Simulation summary

Q: What does r²SCAN give for NaLiB2C2 [P-3m1] (3 + 3 superlattice)?
A: The ΔH_f is -0.33 eV per atom.

Task: estimate the r²SCAN result for Ni2ZnHgGa2 [P-4m2] (2 + 2 superlattice).
Answer: ΔH_f -0.15 eV per atom